Formula & Space group & Functional & Remark & ΔE_mix vs. I4/mmm Zr₂Sb and I4/mmm Hf₂Sb [meV atom⁻¹] \\
\hline
Hf₃ZrSb₂ (hafnium zirconium antimonide) & C2/m & optB88-vdW & doubtful: it includes the strain energy of another functional's geometry & 13.22 \\
HfZrSb (hafnium zirconium antimonide) & C2/c & SCAN & doubtful: it includes the strain energy of another functional's geometry & 1.163 \\